DFT results

crystal; case; theory; remark; result
Mo(211) slab, initially bare, with Br surface coverage of 4.1 atoms per square nanometre; lateral cell area of 0.97 nm²; r2SCAN+rVV10; r2SCAN+rVV10's magnetism here may be an artefact; "mean Bader charge before modification of surface Mo bonded to 1 Br of the added atoms -0.16 e; mean net atomic charge (Bader) after modification, surface Mo with 1 added Br neighbors 0.11 e; initial mean bond distance to back-bonded Mo neighbors, intact bonds, for surface Mo that takes up 1 added Br 2.644 angstrom; ⟨d(Mo–Mo)⟩ of the intact back bonds after modification for surface Mo bonded to 1 of the added Br atoms 2.674 angstrom"
amorphous In-Ga-Zn oxide (In:Ga:Zn = 1:3:2); "O atom (bonded to 1 In and 2 Ga; 2.79 Å from the defect) at an O vacancy holding one H (charge -1; as H on metal; the missing O was bonded to 2 Ga and 2 Zn; nearest metals Ga at 1.8 Å, Zn at 2.2 Å, Ga at 2.4 Å, Zn at 3.3 Å and Ga at 3.6 Å)"; r2SCAN; "such values missed their lab check; a learned potential made the glass; metals trap two of the electrons, and in HSE06 such forms are almost never as stable as charge +1"; "C_Q(¹⁷O) 4.85 MHz; electric field gradient asymmetry parameter 0.66"
Mn atom inserted into amorphous InGaZnO4; +3 charge state, average over supercells; r2SCAN; a learned potential made the glass; "Bader charge of Mn in the initial state of the migration 1.78 e; total spin magnetic moment at the initial NEB endpoint 4 μB; distance from Mn to its nearest atom at the start of migration 1.87 angstrom; lattice strain energy of the amorphous network before the migration jump 5.19 eV"
amorphous InGaZnO_x (In/Ga/Zn molar ratio 3/2/1); "O atom (bonded to 1 In, 1 Ga and 1 Zn; 3.80 Å from the defect) at interstitial H (charge -1; as H on metal; nearest metals In at 1.8 Å, Ga at 2.0 Å, Zn at 2.0 Å, Ga at 2.8 Å and Ga at 3.1 Å)"; r2SCAN; "not checked against measurements; a learned potential made the glass; usually not the lowest form at this charge; without the cell's charged background, about 0.2 eV higher per unit of positive charge; with the core hole its sign may differ"; "O 1s binding energy shift in the initial-state approximation, relative to the O mean in the pristine film -0.30 eV; initial-state O 1s core-level binding energy shift relative to the same atom in the defect-free structure 0.06 eV"